DFT results

CF₃COOH on hydroxylated monoclinic HfO₂(1̄11) with 2.3 terminal and 2.3 bridging OH per nm², adsorbed as the whole molecule, 0.76 per square nanometre / RPBE-D3//r²SCAN+rVV10 (remark: not checked against measurements; at best metastable, as a reacted form is lower in r2SCAN+rVV10; a bond of the surface opens) / adsorption energy (negative if bound): -1.01 eV
bcc molybdenum, helium interstitial migration, path: the lowest for long-range travel / DFT (r2SCAN) (remark: the same calculation in PBEsol missed its lab check) / migration volume (positive if pressure raises the barrier): 0.2 Å³ / slope of the migration barrier with tensile biaxial strain in the (110) plane (minimum over orientations): -37 meV/% / slope of the migration barrier with tensile biaxial strain in the (110) plane (maximum over orientations): 11 meV/% / slope of the migration barrier with tensile strain under uniaxial stress along [100] (minimum over orientations): -13 meV/% / slope of the migration barrier with tensile strain under uniaxial stress along [100] (maximum over orientations): 4 meV/%
amorphous InGaZnO₄ (a-InGaZnO₄), H atom (of a hydroxyl; nearest O at 1.002 and 1.62 Å; its O has Zn at 2.01 Å (which has 4 O), Zn at 2.02 Å (5 O), In at 2.17 Å (6 O)) at an O vacancy holding two H (charge +2; as one H on metal and a hydroxyl; the missing O was bonded to 1 In, 1 Ga and 1 Zn; nearest metals Ga at 1.8 Å, In at 2.4 Å, Zn at 2.5 Å, Zn at 3.0 Å and Ga at 3.6 Å) / HSE06 on r²SCAN geometries (remark: such values missed their lab check, which had only other elements; a learned potential made the glass) / quadrupole coupling C_Q of ²H: 0.186 MHz / field-gradient asymmetry η: 0.02
amorphous In-Zn-O with In:Zn = 1:3, O atom (bonded to 1 In and 3 Zn; 2.95 Å from the defect) at an O vacancy holding one H (charge +1; as H on metal; the missing O was bonded to 1 In and 3 Zn; nearest metals In at 1.9 Å, Zn at 2.0 Å, Zn at 2.0 Å, Zn at 2.3 Å and Zn at 3.4 Å) / LAK on r²SCAN geometries (remark: such values missed their lab check; a learned potential made the glass; includes a lasting rearrangement of the glass) / quadrupole coupling C_Q of ¹⁷O: 2.62 MHz
tungsten (space group Im3̄m), Sn solute substituting for W at the edge dislocation with Burgers vector 1/2⟨111⟩, dislocation with b = 1/2⟨111⟩ lying along ⟨112⟩ in the (110) slip plane, defect–image distance 7.7 Å along the line / DFT (PBEsol) / distance from Sn to its nearest atom (in the bulk): 2.79 Å / Löwdin charge of Sn (in the bulk): -0.30 e
non-crystalline In–Ga–Zn oxide with [In]:[Ga]:[Zn] = 1:3:6, O atom (bonded to 1 In, 1 Ga and 2 Zn; 3.30 Å from the defect) at an O vacancy holding one H (charge -1; as H on metal; the missing O was bonded to 1 Ga and 3 Zn; nearest metals Ga at 1.7 Å, Zn at 2.0 Å, Zn at 2.7 Å, Zn at 3.1 Å and Zn at 3.2 Å) / LAK on r²SCAN geometries (remark: such values missed their lab check; a learned potential made the glass; it may ionize in a larger cell; metals trap two of the electrons, and in HSE06 such forms are almost never as stable as charge +1) / quadrupole coupling C_Q of ¹⁷O: -2.83 MHz
non-crystalline In–Ga–Zn oxide with [In]:[Ga]:[Zn] = 2:1:2, Zn atom (bonded to 3 O and 1 H; to 4 O without the defect; 1.99 Å from the defect) at an O vacancy holding one H (charge -1; as H on metal; the missing O was bonded to 2 In and 2 Zn; nearest metals Zn at 2.0 Å, In at 2.1 Å, In at 2.3 Å, Zn at 2.4 Å and Ga at 2.7 Å) / DFT (r2SCAN) (remark: not checked against measurements; a learned potential made the glass; it may ionize in a larger cell; metals trap two of the electrons, and in HSE06 such forms are almost never as stable as charge +1; without the cell's charged background, about 0.2 eV higher per unit of positive charge; with the core hole its sign may differ) / initial-state Zn 1s binding-energy shift (relative to its element's mean in the defect-free film): 0.82 eV / initial-state Zn 1s binding-energy shift (relative to the same atom without the defect): 0.95 eV
surface-bound HCOO on the (111) facet of copper, supercell area of 0.9 nm² / rev-vdW-DF2 / work function (1.1 per nm²): 4.88 eV / mean Bader charge per adsorbate (1.1 per nm²): -0.63 e / work function (2.2 per nm²): 4.78 eV / mean Bader charge per adsorbate (2.2 per nm²): -0.62 e / work function (3.3 per nm²): 4.72 eV / mean Bader charge per adsorbate (3.3 per nm²): -0.62 e